Simulation summary

Q: What does HSE06 give for a pair made of a substitutional boron impurity at the carbon site and a substitutional aluminum impurity at the silicon site in 4H-SiC (4H polytype, charge -1, spin 1/2, on the hexagonal site of Si and the quasi-cubic site of C, about Cs symmetry, nucleus: Si with 3 C at 1.89 to 1.90 Å and 1 B at 1.91 Å, 1.91 Å from the atom with the most spin) (remark: the isotropic part lacks core polarization)?
A: The eigenvalue of A(²⁹Si) closest to zero is 19.7 MHz, the intermediate-magnitude principal value of the ²⁹Si hyperfine tensor is 21.9 MHz and the largest-magnitude principal value of the ²⁹Si hyperfine tensor is 24.2 MHz.